DFT results

Na2NiPd2Se4 (Fmmm) by DFT-PBEsol => maximum zone-centre vibrational frequency of the computational cell 298.3 1/cm, excess enthalpy over a mechanical mixture of Fmmm Na2Pd3Se4 and Fmmm Na2Ni3Se4 -0.175 meV/atom
monoclinic Ba2Sr2AsSbBr2 (#10) by DFT-r2SCAN => maximum zone-centre vibrational frequency of the computational cell 145.1 1/cm, excess enthalpy over a mechanical mixture of P2/m Sr4AsSbBr2 and P2/m Ba4AsSbBr2 19.99 meV/atom
tetragonal Cu2InBTe4 (#82) by DFT-HSE06 => maximum zone-centre vibrational frequency of the computational cell 504.2 1/cm
tetragonal Cs2SeF2Br4 (#139) by PET-MAD-S 1.6 (machine-learned potential) => maximum zone-centre vibrational frequency of the computational cell 435.9 1/cm
MgZnSeTe (Cc) by DFT-PBEsol => maximum zone-centre vibrational frequency of the computational cell 284.6 1/cm, excess enthalpy over a mechanical mixture of I-42d Zn2SeTe and I-42d Mg2SeTe 11.30 meV/atom, hole conductivity effective mass (directional harmonic mean) 0.341 mₑ
orthorhombic InGaTeS2 (#36) by DFT (LDA) => maximum zone-centre vibrational frequency of the computational cell 379.2 1/cm
BaSc2HfO6 (R3) by DFT-r2SCAN => maximum zone-centre vibrational frequency of the computational cell 685.2 1/cm
orthorhombic FeVO4 (#22) by PET-OMat-S (machine-learned potential) => maximum zone-centre vibrational frequency of the computational cell 791.4 1/cm
Ba2S3 (P-1) by DFT-PBEsol => maximum zone-centre vibrational frequency of the computational cell 260.1 1/cm
monoclinic NaHSe (#9) by DFT-PBEsol => maximum zone-centre vibrational frequency of the computational cell 2285 1/cm
monoclinic AlInGaBSb2As2 (#6) by DFT-r2SCAN => maximum zone-centre vibrational frequency of the computational cell 524.7 1/cm, excess enthalpy over a mechanical mixture of Pm AlInGaBAs4 and Pm AlInGaBSb4 29.2 meV/atom
rhombohedral NiZrO3 (#148) by DFT-HSE06 => maximum zone-centre vibrational frequency of the computational cell 672.7 1/cm, largest local magnetic moment (spin contribution) 1.756 Bohr magnetons
triclinic Na2InAlSeS3 (#1) by DFT-r2SCAN => maximum zone-centre vibrational frequency of the computational cell 444.3 1/cm, excess enthalpy over a mechanical mixture of I-4 Na2InAlSe4 and I-4 Na2InAlS4 1.120 meV/atom
orthorhombic Bi2O2Se (#71), on the lattice of Bi2O2S by PET-OMAD-S (machine-learned potential) => maximum zone-centre vibrational frequency of the computational cell 493.9 1/cm
orthorhombic RbNaLiH3 (#44) by r²SCAN+D3(BJ) => maximum zone-centre vibrational frequency of the computational cell 1091 1/cm
tetragonal Na2CdSnS4 (#82) by DFT-r2SCAN => maximum zone-centre vibrational frequency of the computational cell 349.1 1/cm
monoclinic TaNbO2I6 (#8) by MACE-MPA-0+D3(BJ) (machine-learned potential) => maximum zone-centre vibrational frequency of the computational cell 324.7 1/cm
orthorhombic RbLi2Bi (#59), on the lattice of CsLi2Bi by PBEsol+SOC (remark: doubtful: differences from other cells or methods may come from unequal k-meshes, smearings or other settings) => maximum zone-centre vibrational frequency of the computational cell 361.2 1/cm
orthorhombic Ca2VO3 (#71), -0.8% uniaxial strain along [010] by DFT-r2SCAN => maximum zone-centre vibrational frequency of the computational cell 513.1 1/cm, largest local magnetic moment (spin contribution) 2.334 Bohr magnetons, strain energy per atom 0.678 meV/atom, uniaxial stress (+ tensile, − compressive) -2.253 GPa
Hg3Se2S (Cm) by PET-OMAD-S+D3(BJ) (machine-learned potential) => maximum zone-centre vibrational frequency of the computational cell 269.5 1/cm
tetragonal Sr2TiSnO6 (#87) by PBEsol+U => maximum zone-centre vibrational frequency of the computational cell 781.8 1/cm
cubic MgCd3Se4 (#215) by DFT-r2SCAN => maximum zone-centre vibrational frequency of the computational cell 275.0 1/cm
ZrTa2PdZn2 (I4mm) by PET-MAD-S 1.6 (machine-learned potential) => maximum zone-centre vibrational frequency of the computational cell 227.4 1/cm
cubic BaRaZrSnO6 (#216) by DFT-r2SCAN => maximum zone-centre vibrational frequency of the computational cell 754.0 1/cm, excess enthalpy over a mechanical mixture of Fm-3m Ra2ZrSnO6 and Fm-3m Ba2ZrSnO6 1.711 meV/atom